Simulation summary

H interstitial in amorphous InGaZnO4 (cooling rate 270 K/ps), model 7 (168 atoms/cell) by HSE06 + transition-state theory with r2SCAN prefactors (remark: a learned potential made the glass; the activation energy is too high, to judge by measurements) → log10 of the defect's diffusivity in cm²/s (charge +1, at 100 °C) -17.0, log10 of the defect's diffusivity in cm²/s (charge +1, at 200 °C) -13.6, log10 of the defect's diffusivity in cm²/s (charge +1, at 300 °C) -11.4, log10 of the defect's diffusivity in cm²/s (charge +1, at 400 °C) -9.9
interstitial hydrogen in amorphous gallium zinc oxide (Ga:Zn = 5:1), averaged over samples by DD-PBE0 + transition-state theory with r2SCAN prefactors (remark: a learned potential made the glass; the activation energy is too high, to judge by measurements) → log10 of the defect's diffusivity in cm²/s (at 100 °C, Fermi level at the conduction band minimum, with trapping at charge -1) -28.8
interstitial hydrogen in amorphous indium germanium oxide (In:Ge = 5:1), model 1 (155 atoms/cell) by DD-PBE0 + transition-state theory with r2SCAN prefactors (remark: a learned potential made the glass; the activation energy is too high, to judge by measurements on In-Ga-Zn oxides) → log10 of the defect's diffusivity in cm²/s (charge +1, at 100 °C) -12.7, log10 of the defect's diffusivity in cm²/s (charge +1, at 200 °C) -10.5, log10 of the defect's diffusivity in cm²/s (charge +1, at 300 °C) -9.1, log10 of the defect's diffusivity in cm²/s (charge +1, at 400 °C) -8.1
hydrogen interstitial defect in amorphous In-Ga-Mg oxide of metal composition In:Ga:Mg = 1:1:1, model 4 (154 atoms/cell) by HSE06 + transition-state theory with r2SCAN prefactors (remark: a learned potential made the glass; the activation energy is too high, to judge by measurements on In-Ga-Zn oxides) → log10 of the defect's diffusivity in cm²/s (at 100 °C, Fermi level at the conduction band minimum, with trapping at charge -1) -19.9, log10 of the defect's diffusivity in cm²/s (at 200 °C, Fermi level at the conduction band minimum, with trapping at charge -1) -15.8, log10 of the defect's diffusivity in cm²/s (at 300 °C, Fermi level at the conduction band minimum, with trapping at charge -1) -13.1, log10 of the defect's diffusivity in cm²/s (at 400 °C, Fermi level at the conduction band minimum, with trapping at charge -1) -11.3